1. V2CoGa (Immm, No. 71): PBEsol volume 12.1 Å³ per atom
2. Pd3In7 (Im-3m, No. 229): AM05 (remark: doubtful) density of states within about 0.4 eV of the Fermi level 0.290 states/eV per atom
3. cubic K3AlF6, -1% biaxial strain in the (001) plane: HSE06 calculated band gap 8.65 eV
4. Al2PAs (R-3m, No. 166): PBEsol transverse speed of sound in a polycrystal 3.593 km/s, elastic Debye temperature 422.5 K
5. Ga8N3As4Sb (P3m1): r2SCAN formation energy -0.12 eV per atom
6. NbMnFe (Imma, No. 74), +2% uniaxial strain along [100]: r2SCAN calculated band gap 0.00 eV
7. In3Al3P4As2 (P3m1, No. 156), +1% biaxial strain in the (0001) plane: HSE06 calculated band gap 1.76 eV
8. C6H9N3S2 (P21, No. 4): HSE06+D3(BJ) electron effective mass 1.69 electron masses
9. VPt2S6 (R-3, No. 148), spins ferromagnetic: HISS (remark: doubtful: the run may have ended in a false, metastable or unconverged electronic or spin state) magnetic moment 0.20 μB per atom
10. PbCd4Se5 (Imm2, No. 44): PBEsol volume 30.1 Å³ per atom
11. ReTe2Cl12 (P-1, No. 2), +1.2% uniaxial strain along [001]: HSE06 magnetic moment 0.20 μB per atom
12. Cu2MgI4 (Cmmm, No. 65): PBEsol volume 26.5 Å³ per atom
13. GeAsSe (Pnna, No. 52), +4.5% uniaxial strain along [100], other dimensions held: HSE06+D3(BJ) calculated band gap 2.09 eV
14. ScBi3Sb2Se9 (P3m1, No. 156): r2SCAN hole mass (harmonic mean over directions) 0.902 m_e
15. Au3AgIn2 (P3m1, No. 156): HSE06 (remark: doubtful: it includes the strain energy of another functional's geometry) formation energy -0.04 eV per atom
16. Pt5PdSe12 (C2/m): PET-MAD-S 1.6 (machine-learned potential) (remark: doubtful: it includes the strain energy of another functional's geometry) formation energy -0.43 eV per atom
17. Hf3ZrC2 (R-3m, No. 166): PBEsol calculated band gap 0.00 eV
18. Co7Pd2 (P-62m): PET-OMat-S (machine-learned potential) shear modulus (Hill average) 44.10 GPa, Young's modulus (Hill average) 121.6 GPa, elastic constant C11 246.9 GPa, elastic constant C12 165.8 GPa, elastic constant C13 91.00 GPa, elastic constant C33 316.6 GPa
19. Mg3MoO6 (R3, No. 146): r2SCAN shear modulus (Hill average) 82.20 GPa, Young's modulus (Hill average) 209.8 GPa, elastic constant C11 287.1 GPa, elastic constant C12 114.4 GPa, elastic constant C13 84.84 GPa
20. CrN (I4/mmm, No. 139), +2% biaxial strain in the (110) plane: PBEsol+DMFT largest lasting moment of a d shell in the paramagnet 2.800 μB, largest instantaneous moment of a d shell 3.018 μB
21. YInSTe (R-3m): r2SCAN+rVV10 density 5.130 g/cm³, mean distance to the nearest neighbour 2.914 Å, lattice constant a 4.431 Å, lattice constant c 41.50 Å, mean distance from the In site to its 4 nearest neighbours 3.246 Å
22. Hf3Co2Ni3 (P-62m, No. 189): r2SCAN density 12.01 g/cm³, mean distance to the nearest neighbour 2.523 Å, lattice constant a 6.324 Å, lattice constant c 3.311 Å, mean distance from the Ni site to its 12 nearest neighbours 2.775 Å
23. Ag2In2SnSb (R3m, No. 160): PBEsol elastic constant C33 75.49 GPa, elastic constant C44 12.71 GPa, Poisson's ratio (Hill average) 0.419, longitudinal speed of sound in a polycrystal 3.183 km/s, transverse speed of sound in a polycrystal 1.187 km/s, elastic Debye temperature 138.3 K
24. CoAu2Sn2 (P3m1, No. 156): OFR2 (remark: doubtful: it relaxed to a cell whose proportions differ from the given one's by over 8%) density of states within about 0.2 eV of the Fermi level 0.527 states/eV per atom